crystal & system & functional & remark & N(E$_{F}$) in cation plane 1 [per eV per cation] & N(E$_{F}$) in cation plane 2 [per eV per cation] & N(E$_{F}$) in cation plane 3 [per eV per cation] & N(E$_{F}$) in cation plane 4 [per eV per cation] & N(E$_{F}$) in cation plane 5 [per eV per cation] & N(E$_{F}$) in cation plane 6 [per eV per cation] \\
\hline
wurtzite Al$_{0.67}$Sc$_{0.33}$N(0001) film sandwiched between Ti-terminated TiN(111) electrodes under short-circuit conditions & 8 cation planes thick, ordered alloy with zigzag chains of the rarer cation, rock-salt TiN strained to fit the film, abrupt single-domain model, polarized from bottom to top, with one N vacancy in the layer of cation plane 3 from the bottom, one per 55 Å², neutral cell, planes counted from the interface that the polarization points away from & r2SCAN+rVV10 & not checked against measurements; the electrode is strained by up to 5.6% & 0.052 & 0.017 & 0.0040 & 0.00023 & 0.00019 & 0.00087 \\
polar Pca2_1 HfO$_{2}$(111) slab between the (0001) faces of two ruthenium electrodes shorted together & 6 cation planes thick, hcp Ru strained to fit the film, abrupt single-domain model, polarization counted from cubic fluorite, with 1/2 F added for each outermost cation at its top interface, polarized away from the top interface, planes counted from the interface that the polarization points away from & r2SCAN+rVV10 & not checked against measurements & 0.019 & 0.0011 & 8.4e-05 & 0.00029 & 0.0055 & 0.12 \\
orthorhombic (Pca2_1) Hf$_{0.5}$Zr$_{0.5}$O$_{2}$(001) ferroelectric capacitor with Ta-terminated TaN(111) electrodes at zero bias & 8 cation planes thick, ordered alloy, rock-salt TaN strained to fit the film, abrupt single-domain model, polarization counted from cubic fluorite, with 1/2 O removed and 1/2 N added for each outermost cation at its top interface, polarized toward the top interface, planes counted from the interface that the polarization points away from & r2SCAN+rVV10 & not checked against measurements; an electrode reconstructed & 0.27 & 0.015 & 0.0019 & 0.00067 & 0.0032 & 0.033 \\
a shorted capacitor of polar (Pca21) HfO2 (001) between W(110) electrodes & 8 cation planes thick, bcc W strained to fit the film, abrupt single-domain model, polarization counted from cubic fluorite, polarized from bottom to top, with one O moved from the film's outermost layer into the electrode at the bottom interface, one per 79 Å², neutral cell, planes counted from the interface that the polarization points away from & r2SCAN+rVV10 & not checked against measurements & 0.11 & 0.0055 & 0.00025 & 2.4e-05 & 5.6e-05 & 0.00062 \\
a shorted capacitor of polar (Pca21) Hf0.5Zr0.5O2 (001) between Zr(0001) electrodes & 8 cation planes thick, ordered alloy, hcp Zr strained to fit the film, abrupt single-domain model, polarization counted from cubic fluorite, polarized from bottom to top, with one O moved from the film's outermost layer into the electrode at the top interface, one per 79 Å², neutral cell, planes counted from the interface that the polarization points away from & r2SCAN+rVV10 & not checked against measurements; the electrode is strained by up to 6.6%; an electrode reconstructed & 0.21 & 0.0094 & 0.00080 & 0.00013 & 0.00027 & 0.0033 \\
shorted capacitor of wurtzite Al0.67Sc0.33N (0001) on Pt(111) and under Zr-ended ZrN(111) & 8 cation planes thick, ordered alloy with zigzag chains of the rarer cation, fcc Pt and rock-salt ZrN strained to fit the film, abrupt single-domain model, polarized toward the top interface, planes counted from the interface that the polarization points away from & r2SCAN+rVV10 & not checked against measurements & 0.022 & 0.0049 & 0.00048 & 0.00013 & 6.5e-05 & 0.00035 \\
shorted capacitor of wurtzite AlN (0001) on Pt(111) and under Ti-ended TiN(111) & 8 cation planes thick, fcc Pt and rock-salt TiN strained to fit the film, abrupt single-domain model, polarized toward the top interface, planes counted from the interface that the polarization points away from & r2SCAN+rVV10 & not checked against measurements; an electrode reconstructed & 0.0063 & 0.0010 & 0.00011 & 1.4e-05 & 1.7e-05 & 0.00011 \\
shorted ferroelectric capacitor with P4mm KNbO$_{3}$(001) meeting the terminal Ni plane of NiAl(001) at both interfaces & N = 16 cation planes, terminations NbO$_{2}$ (bottom) and KO (top), NiAl electrodes, CsCl structure, in-plane lattice set by the film, sharp interfaces, single domain, P toward the top interface, planes indexed from the interface that P points away from & r2SCAN+rVV10 & not checked against measurements & 0.23 & 0.0031 & 0.017 & 0.00023 & 0.0062 & 0.00013 \\